Computed values

Compound	Symmetry	Functional	Result
Ta2Cr3Co	R-3m, no. 166	DFT (r2SCAN)	nearest-neighbour spacing d(Cr–Cr) 2.40 Å; nearest-neighbour Cr–Co distance 2.45 Å; nearest-neighbour Ta–Co distance 2.82 Å
V3Cr4Mn	P4/mmm	DFT (r2SCAN)	nearest-neighbour V–Cr distance 2.54 Å; nearest-neighbour Cr–Mn distance 2.57 Å
Ca8Cu2Ga	Cm, no. 8	DFT (r2SCAN)	nearest-neighbour Ca–Cu distance 3.04 Å; nearest-neighbour Ca–Ga distance 3.18 Å
Ni2IrPd	P4/mmm, no. 123	DFT (r2SCAN)	nearest-neighbour Ni–Ir distance 2.56 Å; nearest-neighbour Ni–Pd distance 2.63 Å